First-principles data

Task: estimate the DFT-r2SCAN result for hafnium impurity at the CSL Σ7 (21-30)[0001] symmetric tilt boundary in close-packed hexagonal ruthenium (Γ = 1/0.61 atoms/nm²) (remark: this method missed its lab check).
Answer: segregation energy at the most stable site, relative to a substitutional site in bulk Ru (negative = favorable segregation) -1.93 eV